DFT results

| Crystal | Space group | System | Method | Remark | Result |
|---|---|---|---|---|---|
| PtGe | F-43m | - | revTPSS | - | density of states within about 0.2 eV of the Fermi level 0.420 states/eV per atom; mean Fermi velocity 9.611 10⁵ m/s; elastic constant C11 109.6 GPa; elastic constant C12 116.8 GPa; elastic constant C44 -10.02 GPa |
| HfMoS4 | - | two-dimensional structure, both in-plane lattice constants changed by +1.5% | PBE+SOC | - | density of states within about 0.2 eV of the Fermi level 0.578 states/eV per atom; energy relative to the unstrained cell 6.107 meV/atom; mean in-plane stress, positive in tension 1.855 N/m |
| CaSn | Cmcm | - | WC | - | density of states within about 0.2 eV of the Fermi level 0.484 states/eV per atom; Drude plasma energy (mean over directions) 3.172 eV; resistivity times mean free path, ρλ (mean over directions) 25.60 10⁻¹⁶ Ω m² |
| tetragonal AlPd6Au | #123 | - | PBE | - | density of states within about 0.2 eV of the Fermi level 0.913 states/eV per atom |
| ZrHfCN | Cm | on the lattice of TiHfCN | PBE | - | density of states within about 0.2 eV of the Fermi level 0.219 states/eV per atom |
| cubic calcium ruthenium trioxide | #221 | in the SrRuO3 lattice | PBEsol | - | density of states within about 0.2 eV of the Fermi level 0.477 states/eV per atom; spin polarisation near the Fermi level 2.78 %; largest spin moment on one atom 1.280 μB |
| tetragonal Sr2MnCoO6 | #123 | (100) plane strained biaxially by -1.6% | LDA | - | density of states within about 0.2 eV of the Fermi level 0.665 states/eV per atom; spin polarisation near the Fermi level 12.90 %; largest spin moment on one atom 2.155 μB; energy relative to the unstrained cell 5.561 meV/atom; mean in-plane stress, positive in tension -5.229 GPa |
| trigonal Ti2CrN3 | #164 | sheared by +6.75% between the [1-100] and [0001] axes | LDA | - | density of states within about 0.2 eV of the Fermi level 0.576 states/eV per atom; spin polarisation near the Fermi level 25.54 %; largest spin moment on one atom 1.987 μB |
| cubic Li2InPb | #225 | - | r²SCAN | doubtful | density of states within about 0.2 eV of the Fermi level 0.295 states/eV per atom; mean Fermi velocity 12.40 10⁵ m/s |
| tetragonal ZrTaCN | #123 | +1.6% [001] uniaxial strain, lateral dimensions fixed | WC | - | density of states within about 0.2 eV of the Fermi level 0.344 states/eV per atom; mean Fermi velocity 8.369 10⁵ m/s |
| trigonal HfTe2 (hafnium ditelluride) | #164 | -4.5% [1-100] uniaxial strain, lateral dimensions fixed | PBE+D3(BJ) | - | density of states within about 0.2 eV of the Fermi level 0.325 states/eV per atom; mean Fermi velocity 5.774 10⁵ m/s; energy relative to the unstrained cell 15.60 meV/atom; uniaxial stress, positive in tension -4.036 GPa |
| NbW3Se6Te2 | - | two-dimensional structure | LDA | - | density of states within about 0.2 eV of the Fermi level 0.507 states/eV per atom |
| hexagonal SiC (silicon carbide) | #187 | - | PBE | - | density of states within about 0.2 eV of the Fermi level 0.277 states/eV per atom; mean Fermi velocity 10.92 10⁵ m/s |
| tetragonal Zr4IrCu3 | #123 | - | r²SCAN | - | density of states within about 0.2 eV of the Fermi level 0.955 states/eV per atom |
| Nb6InPb | Pm-3 | - | PBEsol | - | density of states within about 0.2 eV of the Fermi level 1.476 states/eV per atom |
| hexagonal NbCu | #187 | - | PBEsol | - | density of states within about 0.2 eV of the Fermi level 0.784 states/eV per atom; mean Fermi velocity 5.116 10⁵ m/s |
| tetragonal Hf3TiCN3 | #99 | (110) plane strained biaxially by -1% | PBE | - | density of states within about 0.2 eV of the Fermi level 0.319 states/eV per atom; energy relative to the unstrained cell 4.608 meV/atom; mean in-plane stress, positive in tension -6.444 GPa |
| orthorhombic CoPdGe2 | #31 | +3% [100] uniaxial strain, lateral dimensions fixed | PBE | - | density of states within about 0.2 eV of the Fermi level 0.372 states/eV per atom |
| tetragonal Sn4C3Ge | #115 | - | PBE+D3(BJ) | - | density of states within about 0.2 eV of the Fermi level 0.127 states/eV per atom |
| monoclinic SnWSe4 | #10 | - | SCAN | - | density of states within about 0.2 eV of the Fermi level 0.328 states/eV per atom |
| tetragonal SnWN2Se2 | #99 | - | r²SCAN | - | density of states within about 0.2 eV of the Fermi level 0.379 states/eV per atom |
| TaWS3Se | - | two-dimensional structure, +2% in-plane uniaxial strain perpendicular to the shortest lattice vector, other dimensions fixed | r²SCAN+rVV10 | - | density of states within about 0.2 eV of the Fermi level 0.425 states/eV per atom |
| β-diniobium nitride | #162 | - | PBE | - | density of states within about 0.2 eV of the Fermi level 0.388 states/eV per atom |
| VGeSi | Fdd2 | - | r²SCAN | - | density of states within about 0.2 eV of the Fermi level 0.516 states/eV per atom |
| AuAlI4 | R-3m | at 2 GPa | PBE+D3 | - | density of states within about 0.2 eV of the Fermi level 0.782 states/eV per atom |
| rhombohedral Mn2NiAuBi2 | #160 | - | WC | - | density of states within about 0.2 eV of the Fermi level 0.246 states/eV per atom; spin polarisation near the Fermi level 46.63 %; largest spin moment on one atom 4.037 μB |
| NbSi2 | P6/mmm | - | r²SCAN+rVV10 | - | density of states within about 0.2 eV of the Fermi level 0.486 states/eV per atom |
| orthorhombic PdNi3 | #65 | - | PBEsol | - | density of states within about 0.2 eV of the Fermi level 1.642 states/eV per atom; mean Fermi velocity 2.409 10⁵ m/s; spin polarisation near the Fermi level -78.79 %; shear modulus (Hill average) 94.37 GPa; Young's modulus (Hill average) 247.1 GPa; largest spin moment on one atom 0.727 μB |
| orthorhombic ScTaAl2 | #31 | (001) plane strained biaxially by -1% | PBE | - | density of states within about 0.2 eV of the Fermi level 0.639 states/eV per atom |
| cubic IrLi3N | #221 | - | r²SCAN | - | density of states within about 0.2 eV of the Fermi level 0.414 states/eV per atom; spin polarisation near the Fermi level -32.87 %; largest spin moment on one atom 1.781 μB |
| trigonal SnGe2C | #156 | - | LDA | - | density of states within about 0.2 eV of the Fermi level 0.448 states/eV per atom; mean Fermi velocity 6.019 10⁵ m/s |
| WMoN2 | Pmm2 | -3% biaxial strain in the (100) plane, other dimensions held | LDA (VWN) | - | density of states within about 0.2 eV of the Fermi level 0.491 states/eV per atom |